{"compound": "Ir3NiSi4", "space_group": "R3", "method": "PBEsol", "formation energy [eV atom⁻¹]": -0.62}
{"compound": "CdZnSe2", "space_group": "R3m", "method": "PBE", "bulk elastic modulus [GPa]": 49}
{"compound": "Co2Fe3Ni", "space_group": "P4/mmm", "system": "ε_biax = -2.4% in the (001) plane", "method": "r2SCAN", "net spin moment [μ_B/atom]": 2.21}
{"compound": "InAlSb2", "space_group": "P-4m2", "system": "+0.5% uniaxial strain along [100]", "method": "PBE0", "calculated VBM–CBM gap [eV]": 1.91}
{"compound": "ordered Cd0.5Zn0.5Sn2O5", "space_group": "Amm2", "system": "lattice fixed to that of MgZnSn4O10", "method": "PBEsol", "calculated direct band gap [eV]": 1.000}
{"compound": "CW", "space_group": "P6_3/mmc", "method": "PBE", "mean density of states in a window of roughly ±0.2 eV centred on EF [states/eV per atom]": 0.289}
{"compound": "ordered Hf0.2Zr0.4Ti0.4N", "space_group": "I4/mmm", "system": "ε_biax = +1.2% in the (110) plane", "method": "SevenNet-0 (machine-learned potential)", "strain energy [meV/atom]": 5.477, "average in-plane stress (σxx + σyy)/2 (tensile > 0) [GPa]": 6.281}
{"compound": "MgZn2S2Se", "space_group": "P3m1", "method": "revPBE", "bulk elastic modulus [GPa]": 56}
{"compound": "NaBO2", "space_group": "P21/c", "method": "WC", "calculated direct band gap [eV]": 4.536}
{"compound": "Na2Hf3Cl8", "space_group": "R3m", "system": "+1.5% biaxial strain in the (11-20) plane", "method": "rev-vdW-DF2", "remark": "doubtful: the gap is so narrow that the bands may be inverted", "average electron effective mass [m_0]": 0.72}
{"compound": "ordered Mg0.5Zn0.5CuO2", "space_group": "Pmmm", "method": "MACE-MPA-0 (machine-learned potential)", "cell volume per atom [Å^3/atom]": 9.7}
{"compound": "SrTaO2Se", "space_group": "P4/mmm", "method": "LDA", "density [g/cm^3]": 7.569, "mean nearest-neighbor separation [Å]": 2.294, "a-axis length [Å]": 4.045, "c-axis lattice parameter [Å]": 5.089, "⟨dNN⟩ (Ta site, 4-fold coordination) [Å]": 2.022}
{"compound": "Na2NiO2", "space_group": "I4/mmm", "method": "PBEsol", "remark": "not the ground state", "bulk elastic modulus [GPa]": 46}
{"compound": "B2 CoAl", "space_group": "Pm-3m", "measured": "a = 2.854 Å (β), density 6.14 g/cm³ (B2, from lattice parameters)", "method": "r2SCAN", "a-axis length [Å]": 2.821, "density [g/cm^3]": 6.354, "mean nearest-neighbor separation [Å]": 2.443, "minimum first-shell coordination distance d_min of Al [Å]": 2.443, "longest Al bond length in the first coordination shell [Å]": 2.443}
{"compound": "InN4Sc2Y", "space_group": "P2/m", "system": "uniaxial strain ∥ [001]: +1%", "method": "HSE06", "calculated VBM–CBM gap [eV]": 1.88}
{"compound": "Al3C5Ti3", "space_group": "P6_3/mmc", "system": "ε_biax = -1% in the (0001) plane", "method": "PBEsol", "cell volume per atom [Å^3/atom]": 10.4}